Computed values

We ran HSE06, with the vacuum from r2SCAN+rVV10 on a (100)-oriented surface of AlAs4Si2Tl [Ima2, no. 46] and found that its IP_HSE06 is 4.57 eV and its HSE06 electron affinity of the most stable surface is 3.20 eV.
We ran HSE06, with the vacuum from r2SCAN+rVV10 on a (0001)-oriented surface of GeO3Pb [R-3, no. 148] and found that its IP_HSE06 is 5.13 eV and its HSE06 electron affinity of the most stable surface is 1.34 eV.
We ran HSE06, with the vacuum from r2SCAN+rVV10 on a (01-12)-oriented surface of F6NiZn [R-3, no. 148] and found that its IP_HSE06 is 11.62 eV and its electron affinity (EA) from the HSE06 hybrid functional is 7.91 eV.
We ran HSE06, with the vacuum from r2SCAN on a (100)-oriented surface of Be3SeTe2 [Cmc21, no. 36] and found that its IP_HSE06 is 5.77 eV and its electron affinity (EA) from the HSE06 hybrid functional is 2.57 eV.